First-principles data

At the r2SCAN meta-GGA level, trigonal Be3CuIr2 in #164 (without spin polarization) shows a ΔEf of -0.50 eV per atom.
According to r2SCAN meta-GGA, tetragonal IrBaSi3 in #107 has a ΔEf of -0.56 eV per atom.
According to r²SCAN+U, tetragonal SnMnLi2O4 in #119 has a ΔEf of -2.07 eV per atom.
According to r²SCAN+rVV10, tetragonal Mg2BaSb2 in #139 has a ΔEf of -0.92 eV per atom.
At the r2SCAN meta-GGA level, tetragonal Ag2K4O in #139 shows a ΔEf of -0.41 eV per atom.
According to DFT (PBE), orthorhombic LuSI in #59 has a ΔEf of -1.76 eV per atom.
According to PBE0, cubic perovskite YbCsF3 has a ΔEf of -3.48 eV per atom.
At the r²SCAN+U level, Ba2CoSbO6 in P4/mbm shows a ΔEf of -2.26 eV per atom.
At the r²SCAN+rVV10 level, rhombohedral KRuF6 (potassium hexafluororuthenate(V)) in #166 shows a ΔEf of -2.40 eV per atom.
At the r2SCAN meta-GGA level, monoclinic ZnCu2B2S5 in #4 (without spin polarization) shows a ΔEf of -0.50 eV per atom.
According to r²SCAN+U, monoclinic CrLi2O3 in #11 has a ΔEf of -2.24 eV per atom.
According to DFT (PBE), cubic Au2MgSm in #225 has a ΔEf of -0.76 eV per atom.
At the DFT (PBE) level, hexagonal diyttrium dioxide sulfide in #164 shows a ΔEf of -3.20 eV per atom.
According to r²SCAN+rVV10, PdS2 in Cc has a ΔEf of -0.33 eV per atom. In experiments on PdS2 (Pbca), the formation enthalpy is -18.7 kcal/mol, or -0.27 eV/atom (298 K).
According to r2SCAN meta-GGA, monoclinic YLiSiO4 in #14 has a ΔEf of -3.14 eV per atom.
At the r2SCAN meta-GGA level, triclinic Sr8O18 in #2 shows a ΔEf of -1.89 eV per atom.